A free-standing 2D crystal of HfZrO₃Te was studied in MS2 (remark: doubtful), where its ionization energy equals 5.28 eV.